Calculated properties

| formula | case | theory | remark | perpendicular separation of neighbouring atomic planes across the gap between layers 1 and 2 from the bottom [Å] | perpendicular separation of neighbouring atomic planes across the gap between layers 2 and 3 from the bottom [Å] | perpendicular separation of neighbouring atomic planes across the gap between layers 3 and 4 from the bottom [Å] | perpendicular separation of neighbouring atomic planes across the gap between layers 4 and 5 from the bottom [Å] | perpendicular separation of neighbouring atomic planes across the gap between layers 5 and 6 from the bottom [Å] |
|---|---|---|---|---|---|---|---|---|
| WS₂ stack of 6 layers with layer stacking AbA BcB CaC AbA CaC BcB, sites lettered from the bottom | site order: bottom to top, uppercase = anion | rev-vdW-DF2 | not checked against measurements | 3.052 | 3.051 | 3.051 | 3.051 | 3.052 |